First-principles data

r2SCAN predicts that an O atom (bonded to 1 In, 1 Ga and 2 Zn; 3.17 Å from the defect) at an O vacancy holding one H (charge -1; as H on metal; the missing O was bonded to 1 In and 2 Zn; nearest metals Zn at 1.9 Å, Zn at 1.9 Å, In at 2.5 Å, Zn at 3.0 Å and Ga at 3.1 Å) in In-Ga-Zn oxide (amorphous, 1:1:4 metal atomic ratio) (remark: such values missed their lab check; a learned potential made the glass; metals trap two of the electrons, and in HSE06 such forms are almost never as stable as charge +1; includes a lasting rearrangement of the glass) has a C_Q (e²qQ/h) of ¹⁷O of -2.11 MHz and an asymmetry parameter of the nuclear quadrupole interaction of 0.55.
r2SCAN ΔSCF predicts that a Ti atom (bonded to 1 O at 1.76 Å and 5 N at 2.04 to 2.31 Å; bonded to the added O; in the electrode's outer plane) at interstitial O (1.8 Å into the monoclinic ZrO2(010) from the electrode's outer plane) in a stack of monoclinic ZrO2(010) between TiN(001) electrodes with 5.5 more O per nm² (remark: atoms' shifts narrowly missed their lab check; one small model of the interface; includes a wider rearrangement of the stack) has a XPS binding-energy shift of Ti 2p from the same atom's defect-free value of -0.14 eV.
LAK on r2SCAN geometries predicts that an O atom (bonded to 3 In and 1 Zn; 3.84 Å from the defect) at interstitial H (charge -1; as H on metal; nearest metals In at 1.8 Å, Zn at 2.1 Å, In at 2.6 Å, Zn at 2.8 Å and In at 3.0 Å) in In-Ga-Zn oxide (amorphous, 4:1:1 metal atomic ratio) (remark: such values missed their lab check; a learned potential made the glass; usually not the lowest form at this charge) has a C_Q (e²qQ/h) of ¹⁷O of -1.88 MHz.
r2SCAN+rVV10 gives Bi_2/ML-WSe<sub>2</sub> (ML = monolayer) (no chemical reaction with the support) (remark: this method missed its lab check) an energy of the heaped or upright form less the flat-lying form of 0.11 eV.
HSE06 predicts that an O atom (bonded to 3 Al at 1.78 to 2.01 Å and 1 Hf at 2.66 Å; 2.4 Å from the defect's centre; 1.5 Å into the amorphous Al2O3 from the interface) at an O vacancy (charge 0; 0.3 Å into the amorphous Al2O3 from the interface) in a stack of amorphous Al<sub>2</sub>O<sub>3</sub> capped with amorphous HfO<sub>2</sub> (remark: one small model of the interface) has an IAO partial charge on O in the ground state of -0.89 e.
rev-vdW-DF2 predicts that CCCO adsorbed on the Cu (111) facet has a net QTAIM charge on the adsorbate of -0.46 e, a change in work function due to adsorption of one adsorbate per 0.9 nm² of 0.20 eV and a highest harmonic vibrational frequency of the adsorbate of 2201 1/cm.
r2SCAN+rVV10 predicts that Mg/Ti co-doped rocksalt AlN with 4.17% Mg and 4.17% Ti on the cation sites (fully relaxed, single Al<sub>44</sub>Mg<sub>2</sub>Ti<sub>2</sub>N<sub>48</sub> SQS) has a mean Bader charge on Al atoms of 2.54 e, a mean Bader charge on Ti atoms of 2.12 e, a mean Bader charge on Mg atoms of 1.71 e and a mean Bader charge on N atoms of -2.49 e.
r2SCAN+rVV10 predicts that ytterbium-doped wurtzite AlN (4.17% of cation sites) (fully relaxed, single Al<sub>46</sub>Yb<sub>2</sub>N<sub>48</sub> SQS) has a cell volume per cation of 21.20 Å^3, a ratio of the c to the a lattice parameter of 1.597 and an average internal structural parameter u of 0.3825.